First-principles data

monoclinic MgBiBaF7 (P21/c, No. 14) by DFT-r2SCAN → modulus of the bismuth nuclear quadrupole coupling e²Qq/h 110 MHz, maximum bismuth nuclear quadrupole resonance (NQR) frequency 18.0 MHz, Vzz(Mg) -1.42 ×10²¹ V/m², asymmetry parameter of the electric field gradient at Mg 0.67, modulus of the magnesium nuclear quadrupole coupling e²Qq/h 6.81 MHz, maximum magnesium nuclear quadrupole resonance (NQR) frequency 1.90 MHz